Calculations on cubic antiperovskite Ca3SbN with DFT-HSE06 yield a lattice thermal conductivity along the most conductive direction at 300 K from the Boltzmann transport equation with HSE06 of 6.85 W/(m K) and a HSE06 lattice thermal conductivity for 50 nm grains normalized to the bulk value at 300 K of 64.9 %. With DFT-HSE06, we obtain for Ga3AlN4 (Pm) a lattice thermal conductivity along the most conductive direction at 300 K from the Boltzmann transport equation with HSE06 of 167.75 W/(m K) and a HSE06 lattice thermal conductivity for 50 nm grains normalized to the bulk value at 300 K of 16.3 %. Calculations on InAl3P4 (P-43m) with DFT-HSE06 yield a lattice thermal conductivity along the most conductive direction at 300 K from the Boltzmann transport equation with HSE06 of 36.30 W/(m K). With DFT-HSE06, we obtain for Nd3GaO6 (Cmc21) a lattice thermal conductivity along the most conductive direction at 300 K from the Boltzmann transport equation with HSE06 of 5.04 W/(m K). Calculations on Tl2Hg5Te8 (I-4m2) (temperature: 300) with DFT-HSE06 (remark: k-mesh untested) yield a lattice thermal conductivity along the most conductive direction at 300 K from the Boltzmann transport equation with HSE06 of 0.70 W/(m K), an isotropic average of κl at 300 K in the absence of isotopic disorder (HSE06 Boltzmann transport calculation) of 0.69 W/(m K), a lattice thermal conductivity along the a axis at 300 K from the Boltzmann transport equation with HSE06 of 0.70 W/(m K), a lattice thermal conductivity κb at 300 K from HSE06 BTE calculations of 0.70 W/(m K) and a κL,c (300 K, BTE, HSE06) of 0.67 W/(m K). Calculations on BaCuScS3 (Cmcm) with DFT-HSE06 yield a lattice thermal conductivity along the most conductive direction at 300 K from the Boltzmann transport equation with HSE06 of 4.08 W/(m K). Calculations on CaNb2O4 (Pbcm) (temperature: 300) with DFT-HSE06 yield a lattice thermal conductivity along the most conductive direction at 300 K from the Boltzmann transport equation with HSE06 of 35.96 W/(m K), an isotropic average of κl at 300 K in the absence of isotopic disorder (HSE06 Boltzmann transport calculation) of 26.95 W/(m K), a 4ph share of the total scattering rate of heat-carrying phonons at 300 K (HSE06 phonon BTE) of 3.0 %, a thermal-conductivity-weighted median phonon mean free path at 300 K from HSE06 BTE calculations of 66.5 nm, a lattice thermal conductivity along the a axis at 300 K from the Boltzmann transport equation with HSE06 of 35.96 W/(m K) and a lattice thermal conductivity κb at 300 K from HSE06 BTE calculations of 11.34 W/(m K). Calculations on Mg3CdTe4 (P-43m) (temperature: 300) with DFT-HSE06 yield a lattice thermal conductivity along the most conductive direction at 300 K from the Boltzmann transport equation with HSE06 of 7.74 W/(m K), an isotropic average of κl at 300 K in the absence of isotopic disorder (HSE06 Boltzmann transport calculation) of 7.96 W/(m K), a 4ph share of the total scattering rate of heat-carrying phonons at 300 K (HSE06 phonon BTE) of 17.3 %, a thermal-conductivity-weighted median phonon mean free path at 300 K from HSE06 BTE calculations of 160.9 nm, a lattice thermal conductivity along the a axis at 300 K from the Boltzmann transport equation with HSE06 of 7.74 W/(m K) and a lattice thermal conductivity κb at 300 K from HSE06 BTE calculations of 7.74 W/(m K).